DFT results

compound; symmetry; system; functional; remark; result
LaK2O6At; Fm-3m, no. 225; (110) slab, 6.1 Å slab; TASK; -; E_vac − E_VBM 5.53 eV
Ga3Sc10As3; P-62m, no. 189; substitutional germanium on the gallium site (Ge_Ga), substituted fraction x = 1/6; DFT-LDA; doubtful: it includes the strain energy of another functional's geometry; substitution energy E_sub -0.85 eV
V5Ta5Ge6; Amm2, no. 38; -; r²SCAN; -; "lattice parameter a 5.005 Å; b-axis length 12.86 Å; lattice parameter c 7.496 Å"
GaInSe3; Cc, no. 9; -; PET-OMAD-S (machine-learned potential); -; heat of formation -0.52 eV/atom